{"compound": "fcc K", "method": "WC", "remark": "doubtful: it includes the strain energy of another functional's geometry", "total energy with respect to the body-centered cubic phase [meV atom⁻¹]": 1.91}
{"compound": "body-centered cubic Na", "system": "starting from the I-43d structure", "method": "PET-OMAD-S (machine-learned potential)", "total energy with respect to the body-centered cubic phase [meV atom⁻¹]": 0.00}